formula  space group  case  theory  remark  ionization potential [eV]
zinc-blende SiGe  F-43m  (110) surface, 4.0 Å film, hydrogen-capped  LDA  -  4.91
rhombohedral WSSe  R3m  2D sheet, N = 2 layers  LDA  doubtful  4.62
rhombohedral Hg$_2$Zn$_3$S$_4$Se  R3m  (11$\bar{2}$0) face, 5.9 Å thick film  r2SCAN  -  6.15
M'-yttrium tantalate  -  (0 1 0) face, 16.3 Å thick film  PBEsol  -  7.63
SnSi2  I-4m2  (100) surface, 6.1 Å film, hydrogen-capped  PBEsol  -  4.58
Cs2ClBr  R-3m  (10-10) surface, 7.4 Å film  PBEsol  -  5.07
SnSiGe2  P3m1  (11-20) surface, 4.2 Å film, hydrogen-capped  PBE  -  5.39
lead selenide (PbSe)  -  2D sheet  PBE  -  4.50